Simulation summary

compound  space group  method  result
Cs4OsO6  R-3c  r²SCAN + SOC  spin-orbit-induced spin splitting in the valence band 0.00 meV; linear-in-k valence-band spin-splitting parameter 0.00 eV Å; energy separation of the spin-split conduction bands 0.00 meV; conduction-band spin-splitting constant α 0.00 eV Å
AuRh2La4  I-42d  r2SCAN  reflectance at 450 nm 51 %; reflectance at 550 nm 49 %; reflectance at 633 nm 54 %; reflectance at 650 nm 54 %
Ca2MgPd4Sb3  P-4m2  r2SCAN  calculated electronic band gap 0.00 eV
K3Y(BO3)2  P-3m1  r2SCAN  principal EFG component V_zz at the O site -6.44 ×10²¹ V/m²; asymmetry parameter of the electric field gradient at O 0.61; magnitude of C_Q(O) 3.99 MHz; highest O NQR frequency 1.13 MHz
Zn5Rh  Cmmm  r2SCAN  reflectance at 450 nm 50 %; reflectance at 550 nm 50 %; reflectance at 633 nm 55 %; reflectance at 650 nm 57 %
VNiTe  P-3m1  r²SCAN+rVV10  Fermi-level density of states g(E_F) in the presence of SOC 0.74 per eV per atom
HfLa2O5  Pnma  r2SCAN  elastic shear modulus 63.1 GPa; modulus of elasticity in tension 166 GPa; negative ratio of transverse to axial strain 0.31; volumetric mass density 7.16 g/cc; incompressibility K 144 GPa; universal elastic anisotropy (A_U) 0.14
MgCa3Sr4  P4/mmm  r2SCAN  average net Bader charge per Sr atom 0.92 e; average net Bader charge per Ca atom -0.72 e; average net Bader charge per Mg atom -1.55 e
ZnK2SbH  P21/m  r²SCAN+rVV10  average QTAIM atomic volume of K 24.1 Å^3; average QTAIM atomic volume of Zn 21.7 Å^3; average QTAIM atomic volume of Sb 55.0 Å^3; average QTAIM atomic volume of H 16.5 Å^3
SrCaMgGa  F-43m  r2SCAN  E_f -0.23 eV atom⁻¹
Sc4Ag2ZnAl  R-3m  r2SCAN  11 component of the elastic stiffness tensor in Voigt notation 150 GPa; 12 component of the elastic stiffness tensor in Voigt notation 62.9 GPa; 13 component of the elastic stiffness tensor in Voigt notation 43.7 GPa; 33 component of the elastic stiffness tensor in Voigt notation 168 GPa; 44 component of the elastic stiffness tensor in Voigt notation 31.6 GPa; 14 component of the elastic stiffness tensor in Voigt notation -20.9 GPa
ZrBaF6  R-3m  r²SCAN shifted to the HSE06 gap  energy at which direct absorption first reaches 1 per micrometre 8.97 eV; calculated absorption onset relative to the band gap 0.18 eV; energy at which direct absorption first reaches 10 per micrometre 9.09 eV; α_direct at λ = 589 nm 0.00 per μm; theoretical maximum power conversion efficiency of a 0.5 μm thick solar cell from direct absorption 0.0 %